Simulation summary

According to DFT-r2SCAN, monoclinic SrHg2Sn2 in C2/m has a width of the hyperbolic range of photon energy of 0.00 eV, a chroma C* of 2, a lightness L* of 82, a redness a* of 1, a yellowness b* of -2 and a least plasma energy over polarisations of 2.45 eV.
At the DFT-r2SCAN level, rhombohedral Al2Hf5N3 in R-3m shows a width of the hyperbolic range of photon energy of 0.00 eV, a chroma C* of 3, a lightness L* of 79, a redness a* of 2, a yellowness b* of 2 and a least plasma energy over polarisations of 2.80 eV.
According to DFT-r2SCAN, rhombohedral YThSbTe in R3m has a width of the hyperbolic range of photon energy of 0.00 eV, a chroma C* of 10, a lightness L* of 56, a redness a* of 2, a yellowness b* of -10 and a least plasma energy over polarisations of 4.34 eV.
According to DFT-r2SCAN, trigonal CaMg3CdB in P-3m1 has a width of the hyperbolic range of photon energy of 0.00 eV, a chroma C* of 4, a lightness L* of 95, a redness a* of -1, a yellowness b* of 4 and a least plasma energy over polarisations of 2.21 eV.
At the DFT-r2SCAN level, orthorhombic Sr2Ru2Ge in Immm shows a width of the hyperbolic range of photon energy of 0.26 eV, a chroma C* of 7, a lightness L* of 77, a redness a* of 2, a yellowness b* of 7 and a least plasma energy over polarisations of 1.07 eV.
According to DFT-r2SCAN, cubic LiScAu2 in Fm-3m has a width of the hyperbolic range of photon energy of 0.00 eV, a chroma C* of 6, a lightness L* of 78, a redness a* of 6, a yellowness b* of 3 and a least plasma energy over polarisations of 6.94 eV.
According to DFT-r2SCAN, monoclinic CuCoS4 in P21/c has a width of the hyperbolic range of photon energy of 0.00 eV, a chroma C* of 4, a lightness L* of 64, a redness a* of 1, a yellowness b* of -3 and a least plasma energy over polarisations of 2.62 eV.
According to r2SCAN+rVV10, trigonal Na2Li3Hg2Bi5 in P3m1 has a width of the hyperbolic range of photon energy of 0.00 eV, a chroma C* of 2, a lightness L* of 79, a redness a* of -1, a yellowness b* of 1 and a least plasma energy over polarisations of 1.62 eV.
At the DFT-r2SCAN level, trigonal Pd2PtGa6 in P-3m1 shows a width of the hyperbolic range of photon energy of 0.00 eV, a chroma C* of 23, a lightness L* of 86, a redness a* of 3, a yellowness b* of 22 and a least plasma energy over polarisations of 7.77 eV.
At the DFT-r2SCAN level, hexagonal Li2PdPt in P-6m2 shows a width of the hyperbolic range of photon energy of 1.52 eV, a chroma C* of 2, a lightness L* of 80, a redness a* of 0.00, a yellowness b* of 2 and a least plasma energy over polarisations of 3.30 eV.
At the DFT-r2SCAN level, L21 YAu2In shows a width of the hyperbolic range of photon energy of 0.00 eV, a chroma C* of 20, a lightness L* of 89, a redness a* of -4, a yellowness b* of 19 and a least plasma energy over polarisations of 6.39 eV.
According to DFT-r2SCAN, orthorhombic InSn4 in Cmmm has a width of the hyperbolic range of photon energy of 0.00 eV, a chroma C* of 2, a lightness L* of 93, a redness a* of -1, a yellowness b* of -2 and a least plasma energy over polarisations of 8.49 eV.